At the r²SCAN level, CaHf2S4 (space group #10) shows a ΔHf of -1.93 eV per atom.